First-principles data

formula, space group, method, result
trigonal GdYO2Se, "P3m1, no. 156", r²SCAN, Bader volume averaged over Gd sites 15.3 Å³; Bader volume averaged over Y sites 13.4 Å³; Bader volume averaged over O sites 14.7 Å³; Bader volume averaged over Se sites 30.3 Å³
Fr2Pu2O7, C2/m, r2SCAN+U, Bader volume averaged over Fr sites 38.2 Å³; Bader volume averaged over Pu sites 14.5 Å³; Bader volume averaged over O sites 16.1 Å³
triclinic lithium uranium vanadium oxide (LiUVO6), "P-1, no. 2", r²SCAN, Bader volume averaged over Li sites 3.4 Å³; Bader volume averaged over U sites 15.0 Å³; Bader volume averaged over V sites 7.6 Å³; Bader volume averaged over O sites 17.9 Å³
ScCoAl, Pnma, r²SCAN, Bader volume averaged over Sc sites 11.7 Å³; Bader volume averaged over Co sites 24.4 Å³; Bader volume averaged over Al sites 12.0 Å³
orthorhombic Ti-Ni-Zn compound Ti11Ni4Zn9, "Cmmm, no. 65", r²SCAN, Bader volume averaged over Ti sites 11.5 Å³; Bader volume averaged over Ni sites 16.3 Å³; Bader volume averaged over Zn sites 17.8 Å³
monoclinic scandium neptunium nitride (Sc5NpN6), "C2/m, no. 12", r²SCAN, Bader volume averaged over Sc sites 9.0 Å³; Bader volume averaged over Np sites 15.9 Å³; Bader volume averaged over N sites 13.9 Å³
hexagonal La3AgGeSe7, "P63, no. 173", r2SCAN+rVV10, Bader volume averaged over Ag sites 19.5 Å³; Bader volume averaged over La sites 21.7 Å³; Bader volume averaged over Ge sites 14.5 Å³; Bader volume averaged over Se sites 30.3 Å³
orthorhombic BaIn2Te2S2, "Cccm, no. 66", r2SCAN+rVV10, Bader volume averaged over Ba sites 28.4 Å³; Bader volume averaged over In sites 20.7 Å³; Bader volume averaged over Te sites 43.8 Å³; Bader volume averaged over S sites 34.6 Å³
tetragonal Cr-Ni-Pd-Pt compound CrNiPdPt, "I-4m2, no. 119", r²SCAN, Bader volume averaged over Cr sites 9.8 Å³; Bader volume averaged over Ni sites 11.2 Å³; Bader volume averaged over Pd sites 15.3 Å³; Bader volume averaged over Pt sites 18.2 Å³
tetragonal Y-Pd-Zn compound Y3Pd2Zn, "P4/mmm, no. 123", r²SCAN, Bader volume averaged over Y sites 16.2 Å³; Bader volume averaged over Pd sites 28.0 Å³; Bader volume averaged over Zn sites 26.1 Å³
tetragonal yttrium cobalt arsenide (YCo2As2), "I4/mmm, no. 139", r²SCAN, Bader volume averaged over Y sites 15.1 Å³; Bader volume averaged over Co sites 12.6 Å³; Bader volume averaged over As sites 19.1 Å³
rhombohedral lithium gadolinium sulfide (LiGdS2), "R-3m, no. 166", r²SCAN, Bader volume averaged over Li sites 4.0 Å³; Bader volume averaged over Gd sites 16.3 Å³; Bader volume averaged over S sites 31.7 Å³
monoclinic Ba6Pd2HBr3, "C2/m, no. 12", r2SCAN+rVV10, Bader volume averaged over Ba sites 31.7 Å³; Bader volume averaged over Pd sites 41.3 Å³; Bader volume averaged over H sites 17.8 Å³; Bader volume averaged over Br sites 41.2 Å³
tetragonal Sr-Ni-In-Sn compound Sr2Ni4InSn3, "P-4m2, no. 115", r²SCAN, Bader volume averaged over Sr sites 18.7 Å³; Bader volume averaged over Ni sites 18.1 Å³; Bader volume averaged over In sites 22.5 Å³; Bader volume averaged over Sn sites 25.2 Å³
SrMg2In, Cmcm, r²SCAN, Bader volume averaged over Sr sites 23.1 Å³; Bader volume averaged over Mg sites 19.4 Å³; Bader volume averaged over In sites 57.0 Å³
tetragonal cobalt sulfide (CoS), "P4/m, no. 83", r²SCAN, Bader volume averaged over Co sites 12.6 Å³; Bader volume averaged over S sites 26.7 Å³
CrFe4Co10Ge5, R-3m, r²SCAN, Bader volume averaged over Cr sites 9.8 Å³; Bader volume averaged over Fe sites 10.3 Å³; Bader volume averaged over Co sites 11.3 Å³; Bader volume averaged over Ge sites 13.4 Å³
tetragonal Sr-Ni-Ru-Ga compound SrNiRuGa2, "I-4m2, no. 119", r²SCAN, Bader volume averaged over Sr sites 18.3 Å³; Bader volume averaged over Ni sites 16.4 Å³; Bader volume averaged over Ru sites 21.7 Å³; Bader volume averaged over Ga sites 18.8 Å³
Ni5Rh2Pt2, C2/m, r²SCAN, Bader volume averaged over Ni sites 10.4 Å³; Bader volume averaged over Rh sites 14.1 Å³; Bader volume averaged over Pt sites 16.4 Å³
monoclinic FeP2O7, "Cc, no. 9", r2SCAN+U, Bader volume averaged over Fe sites 8.5 Å³; Bader volume averaged over P sites 2.8 Å³; Bader volume averaged over O sites 16.1 Å³
cubic molybdenum platinum copper nitride (Mo3PtCuN), "P213, no. 198", r²SCAN, Bader volume averaged over Mo sites 12.9 Å³; Bader volume averaged over Pt sites 18.6 Å³; Bader volume averaged over Cu sites 11.2 Å³; Bader volume averaged over N sites 8.6 Å³
V2Ni9Ag, P4/mmm, r²SCAN, Bader volume averaged over V sites 9.0 Å³; Bader volume averaged over Ni sites 11.4 Å³; Bader volume averaged over Ag sites 14.5 Å³
triclinic Ca-Pd-Au compound CaPd7Au4, "P-1, no. 2", r²SCAN, Bader volume averaged over Ca sites 11.0 Å³; Bader volume averaged over Pd sites 16.4 Å³; Bader volume averaged over Au sites 17.9 Å³
tetragonal Dy-Ga compound Dy3Ga2, "I4/mcm, no. 140", r²SCAN, Bader volume averaged over Dy sites 20.0 Å³; Bader volume averaged over Ga sites 32.0 Å³